* orthorhombic InGaO$_3$ [Cmc2$_1$], +1.5% uniaxial strain along [100], other dimensions held: rVV10 lowest optical phonon frequency at Γ (imaginary shown as negative) 69.88 1/cm
* beta-selenious anhydride: r²SCAN+D3(BJ) lowest optical phonon frequency at Γ (imaginary shown as negative) 45.86 1/cm